(110)-oriented monoclinic Mg3Y4Ru2 surface (space group P2/m), 13.6 Å film / HSE06 / density of states within about 0.2 eV of the Fermi level: 0.559 states/eV per atom
trigonal ZnHfN2 (space group P3m1) / DD-RSH-CAM / calculated widest gap near the Fermi level: 3.594 eV / calculated gap between filled and empty levels: 3.594 eV
monoclinic Y4AgSeS2 (space group P2/m), Se(Ag)^{×}, 32-atom cell, from the pure elements / LDA (remark: doubtful: it includes the strain energy of another functional's geometry) / formation energy: -3.57 eV
(11-20)-oriented rhombohedral GdCuO2 surface (space group R-3m), 3.6 Å film / PBEsol / ionization potential: 4.52 eV
tetragonal TaFe2Ni9 (space group P4/mmm), V(Fe)^{×}, 48-atom cell / r²SCAN / mean outward shift of the defect site's first shell of neighbours: -0.027 Å / largest shift of a host atom: 0.048 Å
(0001)-oriented hcp hafnium surface (space group P6_3/mmc), 12.5 Å film / r²SCAN / mean distance to the nearest neighbour: 3.028 Å / distance between the film's outermost nuclei: 9.851 Å / shortest distance between two atoms: 2.994 Å
CoPt2Al4 (space group R-3m), neutral Al-on-Pt antisite, 28-atom cell, from the pure elements / rVV10 (remark: doubtful: it includes the strain energy of another functional's geometry) / formation energy: 3.29 eV
(11-20)-oriented hexagonal TiCoSn surface (space group P6_3/mmc), 8.8 Å film / HSE06 / density of states within about 0.2 eV of the Fermi level: 0.589 states/eV per atom
(100)-oriented monoclinic SnTe5 surface (space group P2/m), 11.0 Å film / r2SCAN+D3(BJ)-ATM / surface energy: 0.37 J/m2
tetragonal MnNi2Zn (space group I4/mmm) / HSE06 (remark: doubtful: it includes the strain energy of another functional's geometry) / formation energy: -0.24 eV/atom
(100)-oriented tetragonal CdZn4S4Se surface (space group I-4m2), 7.8 Å film / HSE06 / ionization potential: 6.51 eV
CaSnF6 (space group Fm-3m), (001) surface, 4.2 Å film / HSE06 / mean distance to the nearest neighbour: 2.006 Å / distance between the film's outermost nuclei: 3.820 Å / shortest distance between two atoms: 1.910 Å